water-induced Si–Si bond scission in the SiH₂(SiH₃)-SiH₃ cluster model of silicon in aqueous solution, extra explicit H2O: 6, medium: pure water, mechanism: direct with no adduct by ωB97M-V/SMD//B3LYP-D4 (remark: this method missed its lab check; the change with temperature is unreliable) => Gibbs free energy of activation ΔG‡ at 80 °C for the greatest climb from the reactants or any previously reached minimum 127.8 kJ/mol, common logarithm of the transition-state theory (TST) rate per bond per second in pure water at 80 °C -6.0, Gibbs free energy of activation ΔG‡ at 160 °C for the greatest climb from the reactants or any previously reached minimum 140.1 kJ/mol, common logarithm of the transition-state theory (TST) rate per bond per second in pure water at 160 °C -3.9
antipolar orthorhombic (Pbca) Hf₀.₅Zr₀.₅O₂ doped with 3.12 cat.% Sr, charge-compensated by oxygen vacancies on 1.56% of the O sites, 0% biaxial strain relative to the polar phase's (001) plane, lowest-energy orientation for this phase, one Zr₁₆Hf₁₅SrO₆₃ SQS cell by DFT (PBEsol) (remark: not checked against measurements) => ΔE relative to the polar Pca2_1 film -12.1 meV per formula unit
reaction Rh(cod)(Cp)* → Rh(Cp)* + cod* on Rh(211) precovered with 7.9 O per nm², 1.78 nm² cell, cod: 1,5-cyclooctadiene by RPBE//rev-vdW-DF2 (remark: DFT didn't follow the whole path; the top lies below the separated reactants or products) => transition-state energy referenced to the vapor-phase reactant 1.54 eV
In₃AlAs₄ [#215], Pd substituting for In, ordered alloy, under the most favorable growth conditions for the defect, Δμ_Pd = -0.78 eV and Δμ_In = -0.57 eV relative to the elemental phases by r²SCAN+rVV10 with HSE06 band edges (remark: not checked against measurements) => formation energy (charge +1, Fermi level at VBM) 1.98 eV, formation energy (charge -1, Fermi level at VBM) 2.77 eV, formation energy (charge -2, Fermi level at VBM) 4.04 eV, formation energy (charge -3, Fermi level at VBM) 5.73 eV
adjacent Nb_Mo–P_S complex in free-standing monolayer 2H-MoS₂ by rev-vdW-DF2 (remark: not checked against measurements) => formation energy when neutral (from bcc Nb, black P, bcc Mo and α-S) 1.77 eV
alpha-TeO₂ [#92], vanadium substituting for Te by DD-RSH-CAM (remark: less sure for a partly filled d or f shell; the host's gap may be too wide; this method missed its lab check) => trap level Et − Ev (0/+1) 1.63 eV, trap depth Ec − Et (0/+1) 3.34 eV, trap level Et − Ev (-1/0) 2.09 eV, trap depth Ec − Et (-1/0) 2.88 eV, trap level Et − Ev (-3/-1) 3.53 eV, trap depth Ec − Et (-3/-1) 1.44 eV
monoclinic HfO₂, Ni substituting for Hf, orientation-averaged, defect charge -2, spin moment 2 μB, neglecting scattering by free electrons and holes by r²SCAN + T-matrix and Boltzmann transport (remark: this method missed its lab check on dopants that give free carriers; the defect's scattering is probably a little low; leaves out scattering by the defect's spin or reorientation; the host's anharmonic force constants fit less well than usual) => κ_lat(300 K) at a defect concentration of 1×10¹⁷ cm⁻³ 13.0 W m-1 K-1, κL at 300 K with 1 × 10¹⁸ defects/cm³ 13.0 W m-1 K-1, phonon thermal conductivity at 300 K and a defect density of 1 × 10¹⁹ cm⁻³ 12.8 W m-1 K-1, 300 K lattice thermal conductivity at a defect density of 1E20 cm-3 11.1 W m-1 K-1, phononic thermal conductivity at 300 K with 1 × 10²¹ defects per cubic centimetre 6.35 W m-1 K-1
α-cristobalite SiO2(101) with 4.9 single silanols per nm², band of the O-H stretch of OH bonded to Si (one mode per cell) at the reacting site after the step O-HfCl3* + iPrOH → O-HfCl2(OiPr)* + HCl (earlier: HfCl4 binds at O-H and loses Cl as HCl), 1.6 nm² cell by DFT (PBEsol) (remark: such values missed their lab check in r2SCAN+rVV10; another conformer than in r2SCAN+rVV10; the product may have lower forms) => band position (harmonic approximation) 3621 cm^-1
uncovered Mo(110) surface, reaction CoCp2 → Co(C5H5)* + C5H5* (dissociative adsorption), surface cell area 1.12 nm² by RPBE//r²SCAN+rVV10 (remark: r2SCAN+rVV10 missed its lab check on barriers; a higher saddle may lie on the way; crowded by its periodic images; the saddle covers only a later part of the step; the saddle covers only part of the step) => ΔE‡ (from an intermediate) 0.71 eV, apparent activation energy (TS relative to the separated reactants) -0.89 eV, reverse activation barrier, largest minimum-to-saddle rise 1.82 eV
second transition state in the aqueous cleavage of the Ge-Ge bond of GeH(OH)2-GeH3 (a cluster model of germanium) by HF2⁻ with NH4⁺, 3 further explicit waters, etchant at 1 mol/L, its parts already together, associative path; at this point: Ge-Ge breaks by B3LYP-D4/C-PCM => Ge–Ge_LG distance (LG: leaving group) 3.457 Å, imaginary-mode frequency νi (magnitude) 75 cm^-1
cluster of 6 Mn atoms on adsorbate-free Si(100) in the p(2×2) buckled-dimer reconstruction, most stable cluster geometry obtained, surface reaction not included by HSE06+D3(BJ)//r²SCAN+rVV10 (remark: the same calculation in r2SCAN+rVV10 missed its lab check; an atom lies within the surface; includes a change of depth between the clusters; the flat form isn't level) => reaction energy for dissociation into adsorbed fragments of 4 and 2 atoms 0.58 eV
cubic Sc₂O₃ [#206], Al substituting for Sc, 8a site, CN = 6 (O), d_avg = 2.12 Å by r2SCAN meta-GGA => aluminum Bader net charge at a total defect charge of +2 2.59 e
amorphous gallium zinc oxide (1:5 Ga:Zn) with one O replaced by F, O site, host d(O–Zn) = 1.82, 2.05, 2.12, 2.18 Å, EF = E_CBM, μ = ½E(F₂) and ½E(O₂) by HSE06 hybrid DFT (remark: a learned potential made the glass; not checked against measurements; one site in one model) => defect formation energy, q = +1 -1.06 eV
gaseous Y(NHMe)3, name: tris(methylamido)yttrium by ωB97M-V//ωB97X-D3(BJ) (remark: not checked against measurements) => VIE 7.90 eV, adiabatic ionisation potential (AIP) 7.31 eV, EA_ad 0.16 eV, vertical electron detachment energy of the anion 0.46 eV
F-doped (202̄1)[12̄10] symmetric tilt GB in hcp Ru, one solute per 0.72 nm² of boundary area by r2SCAN meta-GGA (remark: not checked against measurements; the host has moments that may be an artifact) => E_seg^FS (substitutional site in bulk Ru → most stable site on either fracture surface, negative = bound) -5.35 eV
amorphous indium-zinc oxide (5:1 In:Zn), In atom (bonded to 5 O; 3.67 Å from the defect) at an O vacancy (charge +2; the missing O was bonded to 3 In; nearest metals In at 2.5 Å, In at 2.6 Å, In at 2.6 Å, In at 3.4 Å and In at 3.4 Å) by r2SCAN meta-GGA (remark: such values missed their lab check, which had only other elements; a learned potential made the glass) => C_Q(¹¹⁵In) 168 MHz, asymmetry parameter η of the electric field gradient tensor 0.37
the reaction SiH2I2* → SiH2I* + I* on Si-terminated CoSi2(111) precovered with 4.0 (Cp) per nm², 1.49 nm² cell by harmonic transition-state theory on rev-vdW-DF2 (remark: this method missed its lab check on clean surfaces' barriers; the layer has a lower arrangement that the search missed; a lower path may have been missed; no saddle, and the path may rise further) => log10 of the forward rate constant in s⁻¹ at 200 °C -1.0, log10 of the forward rate constant in s⁻¹ at 300 °C 1.5, log10 of the forward rate constant in s⁻¹ at 400 °C 3.2, log10 of the reactive sticking coefficient at 300 °C, neglecting site blocking by the layer -10.8
Ge(110), with one H on each top Ge atom, etch step (*Ge)(*GeH)2GeH + I(g) → (*Ge)(*GeH)2Ge• + HI(g) (I• taking H), 1.36 nm² cell by HSE06-D3(BJ)//r²SCAN+rVV10 (remark: not checked against measurements; without the halogen atom's spin-orbit coupling) => reactant adsorption energy (negative if bound) -0.73 eV, reaction energy from separated reactants to separated products -0.25 eV
W [#229], randomly distributed substitutional Zn on W sites, N_defects/N_sites = 6.0/100 by DFT (PBEsol) => N(EF) 0.46 states/(eV atom)
amorphous In-Ga-Zn-O (In:Ga:Zn = 5:1:3), O atom (bonded to 2 In and 2 Zn; 2.87 Å from the defect) at an O vacancy (charge +2; the missing O was bonded to 3 In and 1 Zn; nearest metals Zn at 2.2 Å, In at 2.4 Å, In at 2.5 Å, In at 2.6 Å and In at 3.0 Å) by HSE06 on r²SCAN geometries (remark: such values missed their lab check; a learned potential made the glass; the sign means little, as η is near 1) => ¹⁷O quadrupolar coupling constant C_Q 2.31 MHz
reaction Pt(CH2)(CH3)(cod)* → Pt(CH3)(cod)* + CH2* on Pt(111), cod: 1,5-cyclooctadiene by rev-vdW-DF2 => length of the breaking Pt-C bond in the transition state 2.51 Å, imaginary frequency of the transition state (magnitude, rigid slab) 247 cm^-1, Q_ads^TS (Bader, net) 0.36 e, zero-point energy correction to the forward activation energy -0.01 eV
otherwise hydrogen-terminated Si(110) surface, reaction PH2* + H* → PH* + H2(g) (elimination from an adsorbed fragment; the group's H leaves with the other site's H) at two bonded surface atoms (Ge-PH2 and Ge-H), 1.25 nm² surface cell by rev-vdW-DF2//r²SCAN+rVV10 (remark: not checked against measurements; its electronic state is in doubt) => energy barrier 1.85 eV, overall barrier height including desorption, max(Ej − Ei) over all states i and later states j 1.99 eV
bare α-Al₂O₃(0001) slab, band of the antisymmetric Al-O stretch of O bonded to three Al and Mo (the higher in wavenumber of 2 such; one mode per cell) at the reacting site after the step MoF6 → MoF5* + F*, 1.4 nm² supercell by r²SCAN+rVV10 (remark: the product may have lower forms) => average interatomic distance in the bonds that stretch 1.836 Å, bond-parallel Cartesian force constant k∥ between the two bonded atoms 8.9 eV/Å²
germanium-doped c-BN (F-43m) (Ge on 1.56% of B sites, 1.3×10²¹ Ge atoms per cm³), periodic arrangement of neutral dopant atoms, cell size and shape as in the undoped r2SCAN bulk by r2SCAN meta-GGA (remark: not checked against measurements) => average linear lattice strain if the cell were allowed to relax 0.456 %, solute lattice expansion coefficient (linear strain per solute number density) 3.43 Å3, theoretical strain-only band gap change ΔEg on doping -0.018 eV